Computed values

Sr2TiRuO6 (space group No. 225) was studied in SCAN+rVV10, where its mean density of states in a window of roughly ±0.2 eV centred on EF equals 0.211 states/eV per atom, its electron spin polarization in an energy window around EF equals -100 % and its highest spin moment of any atom equals 1.415 Bohr magnetons. ScHfAu4Si2 (space group No. 38) (biaxially strained by -2.4% in the (001) plane) was studied in DFT (LDA), where its mean density of states in a window of roughly ±0.2 eV centred on EF equals 0.291 states/eV per atom. Ti2PdNiSi4 (space group Pm) (-3.6% uniaxial strain along [010]) was studied in DFT-HSE06, where its mean density of states in a window of roughly ±0.2 eV centred on EF equals 0.264 states/eV per atom. ZnMn2CrO6 (space group No. 146) was studied in DFT-PBEsol (remark: doubtful: the average over energy may be far from the value at the Fermi level itself, and can even change the other way), where its mean density of states in a window of roughly ±0.2 eV centred on EF equals 0.269 states/eV per atom and its electron spin polarization in an energy window around EF equals 92.52 %. Within DFT-HSE06, LiMgLa2Ru2Si4 (space group C222) (+3% biaxial strain in the (001) plane, other dimensions held) is found to have a mean density of states in a window of roughly ±0.2 eV centred on EF of 0.563 states/eV per atom, a ΔE vs. the undeformed cell of 23.03 meV atom⁻¹ and a direction-averaged in-plane stress σip (positive for tension) of 6.217 GPa. Within DFT-r2SCAN, Sc3CuZn2CdSi2 (space group No. 38) is found to have a mean density of states in a window of roughly ±0.2 eV centred on EF of 0.270 states/eV per atom. Within DFT (LDA), CuZnAs (space group No. 186) (biaxially strained by -4.5% in the (11-20) plane) is found to have a mean density of states in a window of roughly ±0.2 eV centred on EF of 0.065 states/eV per atom. Within r²SCAN+rVV10, ZrCr2Ge2 (space group No. 139) (pressure: 7.5 GPa) is found to have a mean density of states in a window of roughly ±0.2 eV centred on EF of 0.571 states/eV per atom and a highest spin moment of any atom of 2.606 Bohr magnetons. Co4Ni5In (space group No. 123) was studied in DFT-PBEsol, where its mean density of states in a window of roughly ±0.2 eV centred on EF equals 1.341 states/eV per atom, its electron spin polarization in an energy window around EF equals -72.09 % and its highest spin moment of any atom equals 1.752 Bohr magnetons. Mg3RuPd2InPb2 (space group No. 38) (lattice fixed to that of Mg3RuPd2InGe2) was studied in AM05 (remark: doubtful), where its mean density of states in a window of roughly ±0.2 eV centred on EF equals 0.385 states/eV per atom. Within DFT-PBEsol, Pu2Pt2In (space group No. 127) (remark: not the ground state) is found to have a mean density of states in a window of roughly ±0.2 eV centred on EF of 3.155 states/eV per atom, an electron spin polarization in an energy window around EF of 81.31 % and a highest spin moment of any atom of 4.669 Bohr magnetons. Within r²SCAN+SOC, BaAg2Ga3 (space group No. 191) (remark: doubtful) is found to have a mean density of states in a window of roughly ±0.2 eV centred on EF of 0.384 states/eV per atom. Within DFT-r2SCAN, BaNi2Ge (space group P63/mmc) is found to have a mean density of states in a window of roughly ±0.2 eV centred on EF of 0.730 states/eV per atom. IrNi4 (space group No. 139) was studied in DFT (LDA), where its mean density of states in a window of roughly ±0.2 eV centred on EF equals 1.732 states/eV per atom, its electron spin polarization in an energy window around EF equals -30.93 %, its highest spin moment of any atom equals 0.513 Bohr magnetons and its atomic orbital magnetic moment (most magnetic element) equals 0.028 Bohr magnetons. Sc5SiTe4 (space group No. 87) (biaxially strained by +4.5% in the (001) plane) was studied in r²SCAN+D3(BJ)-ATM+SOC, where its mean density of states in a window of roughly ±0.2 eV centred on EF equals 0.621 states/eV per atom. Mg3La4Ag (space group No. 123) was studied in SCAN, where its mean density of states in a window of roughly ±0.2 eV centred on EF equals 0.907 states/eV per atom.